First-principles data

The (111) surface of HfO2 (Pca21) was studied in r2SCAN (remark: may be polar), where its specific surface energy equals 1.65 J m⁻².
Within r²SCAN+D4, the (101) surface of SbSeBr (antimony selenobromide) (Pnma) is found to have a specific surface energy of 0.16 J m⁻².
Within r²SCAN+rVV10, a (01-12)-oriented KAc2SbTe2 surface (P-3m1) is found to have a specific surface energy of 0.47 J m⁻².
Within r2SCAN, a (0001)-oriented NiAl6TiO12 surface (R3) is found to have a specific surface energy of 1.62 J m⁻².